Computed values

## Y₂TiMnGa₂B (Cm)
GGA-PBEsol results
formation energy from the elements: -0.38 eV atom⁻¹

## Mn₂ZrGe₂, (100)-oriented film, about 8 Å thick (on the ordered crystal's own axes), with Fe for the outermost Mn
HSE results
calculated VBM–CBM gap: 0.00 eV

## CrPdAs (Pnma), (010) surface plane, 3.8 Å film
HSE results
remark: doubtful: it includes the strain energy of another functional's geometry
surface energy γ: 1.04 J/m²

## Ge₅S₂Se₂Te (Cm)
rev-vdW-DF2 results
formation energy from the elements: -0.31 eV atom⁻¹